| formula | symmetry | system | functional | remark | result |
|---|---|---|---|---|---|
| (10-10)-oriented ε-tantalum nitride surface | P-62m, #189 | 15.0 Å film | DFT (PBE) | - | electronic density of states near the Fermi level (within about 0.2 eV) 0.343 states/eV per atom |
| ruthenarsenite (ruthenium arsenide) | - | - | DFT (LDA) | - | electronic density of states near the Fermi level (within about 0.2 eV) 0.746 states/eV per atom |
| (10-10)-oriented molybdenum mononitride surface | P63/mmc, #194 | 7.4 Å film | BLYP | - | electronic density of states near the Fermi level (within about 0.2 eV) 0.608 states/eV per atom |
| SnCuO2 | P4mm | - | PBE+D3(BJ) | - | electronic density of states near the Fermi level (within about 0.2 eV) 0.436 states/eV per atom; average electron speed at the Fermi level 3.268 10⁵ m/s |
| GaAl2As3 | Immm | - | DFT (r2SCAN) | - | electronic density of states near the Fermi level (within about 0.2 eV) 0.436 states/eV per atom |
| (110)-oriented zinc-blende tantalum carbide surface | - | 5.1 Å film | DFT (PBEsol) | doubtful | electronic density of states near the Fermi level (within about 0.2 eV) 0.268 states/eV per atom |
| γ-MoC | P-6m2 | (11-20) surface, 5.8 Å film | DFT (PBE) | - | electronic density of states near the Fermi level (within about 0.2 eV) 0.552 states/eV per atom |
| HfTaSe4 | P2/m, #10 | - | r2SCAN+D3(BJ)-ATM | - | electronic density of states near the Fermi level (within about 0.2 eV) 0.345 states/eV per atom |